First-principles data

Compound	Symmetry	Theory	Result
K<sub>2</sub>Ni<sub>2</sub>ZrS<sub>4</sub>	P-1, triclinic	HSE06	largest sphere-integrated Ni moment magnitude 0.94 Bohr magnetons
La<sub>3</sub>Cu<sub>2</sub>CoO<sub>9</sub>	P-3m1, trigonal	HSE06	largest sphere-integrated Co moment magnitude 1.41 Bohr magnetons; largest sphere-integrated Cu moment magnitude 0.88 Bohr magnetons; largest sphere-integrated O moment magnitude 0.22 Bohr magnetons